Formula & Space group & System & Method & Remark & Isotropic ²⁹Si hyperfine coupling a [MHz] & Axial ²⁹Si hyperfine coupling b (A∥ = a + 2b) [MHz] \\
\hline
diamond cubic Si & Fd-3m & Au on Si's site next to interstitial Fe, charge 0, spin 3/2, about Cs symmetry, nucleus: Si with 4 Si at 2.34 to 2.40 Å and 1 Fe at 2.61 Å, 2.61 Å from the atom with the most spin & DD-PBE0 on HSE06 geometries & the isotropic part lacks core polarization & -7.04 & 1.03 \\
3C-SiC & - & Pt atom occupying a Si lattice site (PtSi), 3C polytype, charge +1, spin 1/2, about C1 symmetry, nucleus: Si with 4 C at 1.88 Å, 3.1 Å from the atom with the most spin & r2SCAN on HSE06 geometries & the isotropic part lacks core polarization & 13.7 & 0.36 \\
β-Si3N4 & - & Mg–Ti complex (MgSi–TiSi), charge -1, spin 1/2, about C1 symmetry, nucleus: Si with 4 N at 1.73 to 1.74 Å, 3.33 Å from the atom with the most spin & PBEsol on HSE06 geometries & the isotropic part lacks core polarization & 3.80 & -0.47 \\
low quartz (SiO2) & - & Re atom occupying a Si lattice site (ReSi), charge +2, spin 1/2, about C2 symmetry, nucleus: Si with 4 O at 1.58 to 1.72 Å, 3.27 Å from the atom with the most spin, mean of 2 alike & hybrid DFT (HSE06) & the isotropic part lacks core polarization & -11.2 & -1.50 \\
zinc-blende SiGe & F-43m & Fe on Si's site, an ordered alloy, charge 0, spin 2, about C3v symmetry, nucleus: Si with 4 Ge at 2.38 to 2.41 Å, 3.96 Å from the atom with the most spin, mean of 6 alike & PBEsol on HSE06 geometries & not a gapped ground state in this method; the isotropic part lacks core polarization & -6.11 & -1.12 \\
HfSiO4 & I41/amd & La on Hf's site next to Ti on Hf's site, charge +1, spin 1, about C1 symmetry, nucleus: Si with 4 O at 1.60 to 1.64 Å, 1.64 Å from the atom with the most spin & PBEsol on HSE06 geometries & the isotropic part lacks core polarization & 10.4 & -0.46 \\
ordered Hf0.5Zr0.5O2 & Pc, monoclinic & Si–vacancy complex (SiHf–VO), polar orthorhombic phase, Hf and Zr in alternate (001) planes, charge +1, spin 1/2, on the O site with 2 Hf and 2 Zr at a mean 2.19 Å, about C1 symmetry, nucleus: Si with 5 O at 1.72 to 1.87 Å, part of the defect, 3.79 Å from the atom with the most spin & r2SCAN on HSE06 geometries & this charge is never the stable one; the isotropic part lacks core polarization & -6.35 & -0.39 \\
ZrSiO4 & I4_1/amd, tetragonal & Al–Y complex (AlSi–YZr), charge -1, spin 1/2, about Cs symmetry, nucleus: Si with 4 O at 1.61 to 1.63 Å, 4.02 Å from the atom with the most spin & hybrid DFT (HSE06) & the isotropic part lacks core polarization & 0.70 & -0.21 \\
monoclinic HfO2 & P21/c & Si on Hf's site next to interstitial Li, charge 0, spin 1/2, about C1 symmetry, nucleus: Si with 3 O at 1.64 to 1.67 Å and 1 Li at 2.36 Å, part of the defect and with the most spin & DD-PBE0 on HSE06 geometries & this charge is never the stable one; the isotropic part lacks core polarization & -1313 & -62.0 \\
A-type La2O3 & - & N–Si complex (NO–SiLa), charge -1, spin 1/2, on the O site with 4 La at a mean 2.39 Å, about C1 symmetry, nucleus: Si with 3 O at 1.67 to 1.71 Å, 1 N at 1.70 Å and 1 La at 3.16 Å, part of the defect, 3.92 Å from the atom with the most spin & DD-PBE0 on HSE06 geometries & this charge is never the stable one; the cell is far too small for this state; the isotropic part lacks core polarization & -15.3 & -0.42 \\
cubic Y2O3 & Ia-3 & Si on Y's site next to Si on Y's site, charge +1, spin 1/2, on the Y site with 6 O at a mean 2.28 Å and the Y site with 6 O at a mean 2.28 Å, about C1 symmetry, nucleus: Si with 4 O at 1.66 to 1.69 Å, part of the defect, 3.78 Å from the atom with the most spin & hybrid DFT (HSE06) & this charge is never the stable one; the isotropic part lacks core polarization & -23.2 & -0.75 \\
sinoite (Si2N2O) & - & Co atom occupying a Si lattice site (CoSi), charge +1, spin 3, about C1 symmetry, nucleus: Si with 1 O at 1.61 Å and 3 N at 1.71 to 1.76 Å, 3.22 Å from the atom with the most spin, mean of 2 alike & DD-PBE0 on HSE06 geometries & the isotropic part lacks core polarization & 4.25 & -0.32 \\